[r²SCAN+rVV10] Tl₃CrSn₂Se₆ (thallium chromium tin selenide) [C2/m, monoclinic]: saturation magnetization = 0.076 T, spin polarization P at the Fermi energy = -5 %
[DFT (r2SCAN)] NpS2 [Fm-3m]: saturation magnetization = 0.51 T
[DFT (r2SCAN)] Sr3CdRhO6 [R-3c]: saturation magnetization = 0.075 T
[DFT (r2SCAN)] La4Al [C2/m]: saturation magnetization = 0.050 T, spin polarization P at the Fermi energy = -22 %
[r²SCAN+U+rVV10] RbTl₃Mn₂Cl₉ (rubidium thallium manganese chloride) [P-3m1, trigonal]: saturation magnetization = 0.24 T, spin polarization P at the Fermi energy = 100 %
[DFT (r2SCAN)] ThPu2O6 [P-3m1]: saturation magnetization = 0.76 T
[r²SCAN+rVV10] Tl₂Mn₂InSe₆ (thallium manganese indium selenide) [C2/m, monoclinic]: saturation magnetization = 0.29 T, spin polarization P at the Fermi energy = 92 %
[DFT (r2SCAN)] Ni-Cu compound Ni₅Cu₃ [Cmmm, orthorhombic]: saturation magnetization = 0.37 T, spin polarization P at the Fermi energy = -55 %
[r²SCAN+rVV10] Ba₂US₆ (barium uranium sulfide) [P4₂/nmc, tetragonal]: saturation magnetization = 0.10 T
[DFT (r2SCAN)] SrCuPuS3 [Cmcm]: saturation magnetization = 0.43 T
[r²SCAN+U] Bi₂MgCrO₆ (bismuth magnesium chromium oxide) [P-1, triclinic]: saturation magnetization = 0.20 T, spin polarization P at the Fermi energy = 100 %
[r²SCAN+U] NaMgUBr6 [P-31c]: saturation magnetization = 0.12 T
[DFT (r2SCAN)] TlEu(SO₄)₂ [P2/c, monoclinic]: saturation magnetization = 0.39 T
[DFT (r2SCAN)] V-Pd-Pt compound VPd₂Pt₉ [P4/mmm, tetragonal]: saturation magnetization = 0.038 T, spin polarization P at the Fermi energy = 25 %
[DFT (r2SCAN)] Ag2AuF6 [P21/c]: saturation magnetization = 0.086 T, spin polarization P at the Fermi energy = -100 %
[r²SCAN+U] Ra2FePuO6 [Fm-3m]: saturation magnetization = 0.62 T
[DFT (r2SCAN)] V2CrFe [P4/mmm]: saturation magnetization = 0.14 T, spin polarization P at the Fermi energy = -6 %
[r²SCAN+U] Ra2YCr3O8 [P4/mmm]: saturation magnetization = 0.22 T, spin polarization P at the Fermi energy = -55 %
[DFT (r2SCAN)] Cs₃CaTc₂O₈ (cesium calcium technetium oxide) [P-3m1, trigonal]: saturation magnetization = 0.12 T, spin polarization P at the Fermi energy = 100 %
[DFT (r2SCAN)] Hf2Ni2Rh4B [I4/mmm]: saturation magnetization = 0.044 T, spin polarization P at the Fermi energy = -63 %
[DFT (r2SCAN)] Fe-Co compound Fe₅Co₂ [I4/mmm, tetragonal]: saturation magnetization = 2.50 T, spin polarization P at the Fermi energy = -23 %
[DFT (r2SCAN)] V-Mo compound V₁₃Mo₂ [P-1, triclinic]: saturation magnetization = 0.072 T, spin polarization P at the Fermi energy = 1 %
[DFT (r2SCAN)] CoPdB (cobalt palladium boride) [Fdd2, orthorhombic]: saturation magnetization = 0.22 T, spin polarization P at the Fermi energy = -36 %
[DFT (r2SCAN)] BaLa2Ag [P4mm]: saturation magnetization = 0.099 T, spin polarization P at the Fermi energy = 7 %